* iodine in copper: r2SCAN stacking-fault energy slope -10.1 mJ/m² per at.%, γSF of the pure metal 51.1 mJ/m², excess volume per solute atom 16.4 Å³
* As in Cu: r2SCAN stacking-fault energy slope -7.83 mJ/m² per at.%, γSF of the pure metal 51.1 mJ/m², excess volume per solute atom 5.12 Å³